According to ωB97X-D3(BJ), the entrance-channel complex of the gas-phase NiHCl + SiH4 → NiH2 + SiH3Cl exchange reaction (multiplicity = 3) has a Ni–Cl distance (bond broken in the reaction) of 2.14 angstrom, a Mayer bond index of the Ni-Cl bond that the reaction cleaves of 0.95, a Si–H distance (bond broken in the reaction) of 1.52 angstrom, a Mayer bond index of the Si-H bond that the reaction cleaves of 0.77, a separation of the nickel and hydrogen atoms between which the reaction forms a bond of 1.95 angstrom and a Ni-H Mayer bond order (bond formed by the reaction) of 0.18.
According to ωB97X-D3(BJ), the gas-phase insertion reaction of SiCl2 with NiCl2 giving Ni(SiCl3)Cl has a bond length r(Ni–Cl) (reactant 1, reacting bond) of 2.07 angstrom, a MBO of the reacting Ni–Cl bond in reactant 1 of 1.15 and a net charge on the Ni atom in reactant 1 by Hirshfeld partitioning of 0.41 e.
At the ωB97X-V level, the transition state of the gas-phase silylation Ni(tmeda)Cl2 + SiH2Cl2 → Ni(SiHCl2)(tmeda)Cl + HCl (triplet path; tmeda: tetramethylethylenediamine) shows a length of the breaking Ni–Cl bond of 2.73 angstrom, a Mayer bond order of the scissile nickel–chlorine bond of 0.32, a length of the breaking H–Si bond of 2.09 angstrom, a Mayer bond order of the scissile hydrogen–silicon bond of 0.17, an incipient Ni–Si bond distance of 2.45 angstrom and a Mayer bond order between the bond-forming Ni and Si atoms of 0.73.